Simulation summary

Task: estimate the transition-state theory on r2SCAN+rVV10 result for one H2O molecule in Y2Si2O7 in non-crystalline form (at one cell's bottleneck, in a ring of 3 Y, 3 Si and 6 O atoms, centred 1.67 Å from the nearest atom of the undisturbed glass, closest contact H to O 1.72 Å) (remark: not checked against measurements; a learned potential made the glass; for the intact gas, which may also react with the glass; a lower path may be missing; uncertain by an order of magnitude or more; a real film may be far more permeable).
Answer: log10 P at 200 °C for that cell (dilute-gas permeability P in mol/(m·s·Pa)) -30.2, log10 P at 400 °C for that cell (dilute-gas permeability P in mol/(m·s·Pa)) -26.0 and log10 P at 900 °C for that cell (dilute-gas permeability P in mol/(m·s·Pa)) -21.6

Task: estimate the transition-state theory on rev-vdW-DF2 on r2SCAN+rVV10 geometries result for one He atom in borosilicate glass (Si30B8O72 model, Si:B = 15:4) (remark: not checked against measurements; the glass is a bond-switching model; uncertain by an order of magnitude or more; a real film may be far more permeable).
Answer: common logarithm of the infinite-dilution permeability in mol m⁻¹ s⁻¹ Pa⁻¹ at T = 25 °C (median of 5 supercells) -17.4, common logarithm of the infinite-dilution permeability in mol m⁻¹ s⁻¹ Pa⁻¹ at T = 200 °C (median of 5 supercells) -15.7, common logarithm of the infinite-dilution permeability in mol m⁻¹ s⁻¹ Pa⁻¹ at T = 400 °C (median of 5 supercells) -14.9 and common logarithm of the infinite-dilution permeability in mol m⁻¹ s⁻¹ Pa⁻¹ at T = 900 °C (median of 5 supercells) -14.0

Task: estimate the transition-state theory on r2SCAN+rVV10 result for one He atom in SnO2 in non-crystalline form (at one cell's bottleneck, in a ring of 5 Sn and 5 O atoms, centred 1.44 Å from the nearest atom of the undisturbed glass, closest contact He to O 1.98 Å) (remark: not checked against measurements; a learned potential made the glass; uncertain by an order of magnitude or more; a real film may be far more permeable).
Answer: log10 P at 25 °C for that cell (dilute-gas permeability P in mol/(m·s·Pa)) -42.3, log10 P at 200 °C for that cell (dilute-gas permeability P in mol/(m·s·Pa)) -31.5 and log10 P at 400 °C for that cell (dilute-gas permeability P in mol/(m·s·Pa)) -26.1

Task: estimate the transition-state theory on PBE0-D3(BJ) on r2SCAN+rVV10 geometries result for one H2O molecule in Nb2O5 in non-crystalline form (remark: not checked against measurements; a learned potential made the glass; may hold only below about 10^-8 Pa; for the intact gas, which may also react with the glass; uncertain by an order of magnitude or more; a real film may be far more permeable; in some cells one of the path's saddles is unconfirmed, so the barrier may be too low, or a lower path may be missing, or what the saddle joins is unconfirmed, or the barrier is only a lower bound for its path, or the energy may include a settling of the glass).
Answer: common logarithm of the infinite-dilution permeability in mol m⁻¹ s⁻¹ Pa⁻¹ at T = 25 °C (median of 5 supercells) -21.1

Task: estimate the transition-state theory on r2SCAN on r2SCAN+rVV10 geometries result for one Xe atom in GeS2 in non-crystalline form (remark: not checked against measurements; a learned potential made the glass; uncertain by an order of magnitude or more; a real film may be far more permeable; in some cells the barrier is only a lower bound for its path, or the top is approximate, as no saddle converged).
Answer: common logarithm of the infinite-dilution permeability in mol m⁻¹ s⁻¹ Pa⁻¹ at T = 25 °C (median of 5 supercells) -36.1, common logarithm of the infinite-dilution permeability in mol m⁻¹ s⁻¹ Pa⁻¹ at T = 200 °C (median of 5 supercells) -28.0 and common logarithm of the infinite-dilution permeability in mol m⁻¹ s⁻¹ Pa⁻¹ at T = 400 °C (median of 5 supercells) -23.9

Task: estimate the transition-state theory on r2SCAN on r2SCAN+rVV10 geometries result for one Ar atom in La2Si2O7 in non-crystalline form (remark: not checked against measurements; a learned potential made the glass; uncertain by an order of magnitude or more; a real film may be far more permeable; in some cells one of the path's saddles is unconfirmed, so the barrier may be too low, or what the saddle joins is unconfirmed, or the top is approximate, as no saddle converged).
Answer: common logarithm of the infinite-dilution permeability in mol m⁻¹ s⁻¹ Pa⁻¹ at T = 25 °C (median of 5 supercells) -65.9, common logarithm of the infinite-dilution permeability in mol m⁻¹ s⁻¹ Pa⁻¹ at T = 200 °C (median of 5 supercells) -46.8, common logarithm of the infinite-dilution permeability in mol m⁻¹ s⁻¹ Pa⁻¹ at T = 400 °C (median of 5 supercells) -37.1 and common logarithm of the infinite-dilution permeability in mol m⁻¹ s⁻¹ Pa⁻¹ at T = 900 °C (median of 5 supercells) -27.3

Task: estimate the transition-state theory on r2SCAN+rVV10 result for one Kr atom in amorphous Zr2Al2O7 (at one cell's bottleneck, in a ring of 2 Al, 3 Zr and 5 O atoms, centred 1.44 Å from the nearest atom of the undisturbed glass, closest contact Kr to O 2.47 Å) (remark: not checked against measurements; a learned potential made the glass; bonds of the glass change; a lower path may be missing; uncertain by an order of magnitude or more; a real film may be far more permeable).
Answer: log10 P at 25 °C for that cell (dilute-gas permeability P in mol/(m·s·Pa)) -137.1, log10 P at 200 °C for that cell (dilute-gas permeability P in mol/(m·s·Pa)) -91.9 and log10 P at 400 °C for that cell (dilute-gas permeability P in mol/(m·s·Pa)) -68.9

Q: What does transition-state theory on PBE0-D3(BJ) on r2SCAN+rVV10 geometries give for one HF molecule in As2Se3 in non-crystalline form (remark: not checked against measurements; a learned potential made the glass; uncertain by an order of magnitude or more; a real film may be far more permeable; in some cells a lower path may be missing, or the gas only turns or shifts at the saddle)?
A: The common logarithm of the infinite-dilution permeability in mol m⁻¹ s⁻¹ Pa⁻¹ at T = 200 °C (median of 5 supercells) is -17.6 and the common logarithm of the infinite-dilution permeability in mol m⁻¹ s⁻¹ Pa⁻¹ at T = 400 °C (median of 5 supercells) is -16.6.

Q: What does transition-state theory on r2SCAN+rVV10 give for one NH3 molecule in GeO2 in non-crystalline form (at the bottleneck of one simulation cell, centered 2.81 Å from the nearest atom of the unperturbed glass, shortest guest–host contact H···O 2.24 Å) (remark: not checked against measurements; a learned potential made the glass; may hold only below about 10^-8 Pa; one of the path's saddles is unconfirmed, so the barrier may be too low; a lower path may be missing; uncertain by an order of magnitude or more; a real film may be far more permeable)?
A: The log10 P at 25 °C for that cell (dilute-gas permeability P in mol/(m·s·Pa)) is -10.8.

Q: What does transition-state theory on r2SCAN+rVV10 give for one N2 molecule in amorphous Al3O3N (at one cell's bottleneck, in a ring of 5 Al, 1 N and 4 O atoms, centred 1.27 Å from the nearest atom of the undisturbed glass, closest contact N to Al 2.04 Å) (remark: not checked against measurements; a learned potential made the glass; bonds of the glass change; for the intact gas, which may also react with the glass; the gas is partly an ion, which semilocal DFT favours; one of the path's saddles is unconfirmed, so the barrier may be too low; a lower path may be missing; uncertain by an order of magnitude or more; a real film may be far more permeable)?
A: The log10 P at 25 °C for that cell (dilute-gas permeability P in mol/(m·s·Pa)) is -106.6, the log10 P at 200 °C for that cell (dilute-gas permeability P in mol/(m·s·Pa)) is -73.0 and the log10 P at 400 °C for that cell (dilute-gas permeability P in mol/(m·s·Pa)) is -56.0.

Q: What does transition-state theory on r2SCAN+rVV10 give for one NO molecule in hydrogenated amorphous silicon carbide (SiC:H) with 42% H (modelled as Si40C44H60) (at one cell's bottleneck, centred 1.84 Å from the nearest atom of the undisturbed glass, closest contact N to H 1.84 Å) (remark: not checked against measurements; the glass is a bond-switching model; the search can miss sites where the gas takes an electron or reacts; for the intact gas, which may also react with the glass; uncertain by an order of magnitude or more; a real film may be far more permeable)?
A: The log10 P at 25 °C for that cell (dilute-gas permeability P in mol/(m·s·Pa)) is -39.1, the log10 P at 200 °C for that cell (dilute-gas permeability P in mol/(m·s·Pa)) is -30.5 and the log10 P at 400 °C for that cell (dilute-gas permeability P in mol/(m·s·Pa)) is -26.1.

Task: estimate the transition-state theory on r2SCAN+rVV10 result for one H2O molecule in hydrogenated amorphous silicon carbonitride (SiCN:H) with 21% H (modelled as Si46N32C26H28) (at one cell's bottleneck, in a ring of 8 Si, 4 C and 4 N atoms, centred 1.68 Å from the nearest atom of the undisturbed glass, closest contact H to N 1.52 Å) (remark: not checked against measurements; the glass is a bond-switching model; for the intact gas, which may also react with the glass; uncertain by an order of magnitude or more; a real film may be far more permeable).
Answer: log10 P at 200 °C for that cell (dilute-gas permeability P in mol/(m·s·Pa)) -22.9 and log10 P at 400 °C for that cell (dilute-gas permeability P in mol/(m·s·Pa)) -20.7

Q: What does transition-state theory on r2SCAN+rVV10 give for one triplet O2 molecule in Na2Si2O5 in non-crystalline form (diffusion bottleneck in a single cell, its center 0.59 Å from the closest atom of the guest-free glass, closest contact d(O···O) = 2.21 Å) (remark: not checked against measurements; a learned potential made the glass; bonds of the glass change; the search can miss sites where the gas takes an electron or reacts; a lower path may be missing; uncertain by an order of magnitude or more; a real film may be far more permeable)?
A: The log10 P at 25 °C for that cell (dilute-gas permeability P in mol/(m·s·Pa)) is -37.1, the log10 P at 200 °C for that cell (dilute-gas permeability P in mol/(m·s·Pa)) is -29.1 and the log10 P at 400 °C for that cell (dilute-gas permeability P in mol/(m·s·Pa)) is -24.9.

Task: estimate the transition-state theory on rev-vdW-DF2 on r2SCAN+rVV10 geometries result for one Cl2 molecule in normal-density SiO2 continuous random network generated by bond switching (remark: not checked against measurements; the glass is a bond-switching model; may hold only below about 10^4 Pa; uncertain by an order of magnitude or more; a real film may be far more permeable).
Answer: common logarithm of the infinite-dilution permeability in mol m⁻¹ s⁻¹ Pa⁻¹ at T = 25 °C (median of 5 supercells) -44.2

Task: estimate the transition-state theory on r2SCAN+rVV10 result for one NH3 molecule in GeSe2 in non-crystalline form (at one cell's bottleneck, in a ring of 10 Ge and 10 Se atoms, centred 2.37 Å from the nearest atom of the undisturbed glass, closest contact N to Se 2.65 Å) (remark: not checked against measurements; a learned potential made the glass; may hold only below about 10^2 Pa; the top is approximate, as no saddle converged; uncertain by an order of magnitude or more; a real film may be far more permeable).
Answer: log10 P at 25 °C for that cell (dilute-gas permeability P in mol/(m·s·Pa)) -16.4